At the HISS level, Ru4NiSi5 (C2/m) shows a theoretical band gap of 0.00 eV.